DFT-r2SCAN gives Hf0.5Zr0.5O2 (polar orthorhombic, No. 29) doped with Ca and W on 3.12% and 3.12% of the cation sites respectively (stress-free, one quasi-random Hf15Zr15CaWO64 cell) (remark: not checked against measurements) a mean optical dielectric constant of 4.90.
rev-vdW-DF2 predicts that the band of the O-H stretch of OH bonded to Si (one mode per cell) at the reacting site after the step O-H* + SiMe3(OEt) → O-SiMe2(OEt)* + CH4 on alpha-cristobalite SiO2 (101) surface carrying 4.9 × 10¹⁴ single silanols/cm² (1.6 nm² cell) (remark: such values missed their lab check in r2SCAN+rVV10; the product may have lower forms) has a vibrational frequency in the harmonic approximation of 3651 cm^-1.
ωB97M-V/SMD//B3LYP-D4 gives the second intermediate in the aqueous oxidation of the Ge-Si bond of Ge(SiH3)(OH)2-SiH3 (a cluster model of SiGe) by H2O2 (no further explicit waters, etchant at 1 mol/L, multistep oxidation; at this point: with the bond whole) a Wiberg bond index of the Ge–Si bond to the leaving group of 0.83, a charge of the central Ge in Knizia's intrinsic atomic orbital scheme of 0.74 e and a leaving Si atom charge (IAO) of 0.64 e.
r2SCAN+rVV10 gives (0001)-oriented wurtzite Al0.67Sc0.33N between shorted (110)-oriented tungsten electrodes (8 cation planes thick, ordered alloy with zigzag chains of the rarer cation, bcc W strained to fit the film, abrupt single-domain model, with 1/3 N removed for each outermost cation at its top interface, polarized toward the top interface, at the interface that the polarization points away from) (remark: not checked against measurements) a distance along the interface normal from the film's last cations to the 1st electrode layer of 2.57 Å, a buckling of the first electrode layer of 0.26 Å, a Bader charge summed over the near half of the electrode, per interface area of 3.26 e/nm², an average Bader charge per N atom in the film's outermost N layer of -2.01 e and a largest outward offset of the film's N from its terminal cation layer of 0.91 Å.
DFT-r2SCAN predicts that As on N's site next to Cd on Ga's site in wurtzite GaN [P63mc] (in its lowest form at each charge) (remark: not checked against measurements) has a minimum eigenvalue of the elastic dipole tensor P(q = +1), electron chemical potential at the VBM (positive for a defect that expands the host) of 16.0 eV, a P2 (principal elastic dipole components ordered P1 ≤ P2 ≤ P3, positive = expansive), q = +1, EF = E_VBM of 35.9 eV and a largest eigenvalue of the defect force-dipole tensor at charge +1, with the Fermi level at the valence band edge (positive when the defect expands the lattice) of 35.9 eV.
HSE06 on r2SCAN geometries gives S_Si at the 60° perfect dislocation in silicon [Fd-3m] (Burgers vector 1/2⟨110⟩, line along ⟨110⟩, glide plane (111), core structure: glide set, with a 5/7 ring and its core atoms paired along the line, one defect per 15.4 Å of line) (remark: not checked against measurements) a stable q (core site, EF − EV = Eg/2) of 0.00 e, a ground-state charge of the defect in bulk material away from the dislocation, EF at the middle of the band gap of 1 e, a (+2/+1) transition level above the bulk valence band maximum for the defect in bulk material of 0.55 eV and a (+1/0) transition level above the bulk valence band maximum for the defect in bulk material of 0.92 eV.
DFT (LDA) gives tetragonal (P42/nmc) ZrO2 doped with Sr on 3.12% of the cation sites, with compensating vacancies on 1.56% and uncompensated vacancies on 3.12% of the O sites (stress-free, one quasi-random Zr31SrO61 cell) (remark: not checked against measurements) a minimum pseudocubic lattice parameter of 5.045 Å, an intermediate axis length of the pseudocubic unit cell of 5.049 Å and a longest pseudocubic lattice parameter of 5.103 Å.
r2SCAN+rVV10 on rev-vdW-DF2 geometries predicts that an ordered monolayer of the carboxylic acid C12H25NO2 (R-COOH → RCOO* + H*, R = 11-aminoundecyl, H* on a surface anion) on clean anatase TiO2(101) surface (2.58 molecules per nm², 1 per cell) (remark: this kind of calculation missed its lab check; such changes were mostly too negative) has a coating-induced work function change Δφ from the vacuum level shift under flat-band conditions of -1.32 eV.
rev-vdW-DF2 predicts that the reaction Rh(C2H4)2(acac)* → Rh(CH3C(O)CHC(CH2)O)(C2H4)2* + H* on Rh(100) (acac: acetylacetonate) (remark: this method missed its lab check) has a forward barrier Ea,fwd, referenced to the adsorbed reactant of 0.56 eV and an apparent activation energy relative to the gas-phase reactant of -2.49 eV.
DFT (LDA) gives a (001) superlattice of perovskite SrTiO3 and CaTiO3 (1 and 3 cation planes in turn, stress-free, space group Pmc21, pseudocubic axes a ≤ b) (remark: not checked against measurements; the cell is polar, so this may be a frozen ferroelectric's response; omits the quantum motion that keeps real SrTiO3 non-polar) a point-charge polarization with formal ionic charges of 2.9 μC cm⁻².
RPA on r2SCAN's orbitals predicts that interstitial Ag in a-SiCN:H with 39 at.% H (charge +1, mean over cells) (remark: not checked against measurements; the glass is a bond-switching model; from 1 of 4 cells) has a correction to the r2SCAN migration barrier, 10 Å from the minimum-energy site of 0.16 eV.
RPBE gives an ordered alloy with Sn substituting for 1 of 16 Mo atoms in molybdenum [Im-3m] (neutral Mo15Sn cell of symmetry Pm-3m, in tension along [100], other stresses relaxed) a true tensile stress σ at ε = 15% of 20.2 GPa and a true tensile stress σ at ε = 17.5% of 18.5 GPa.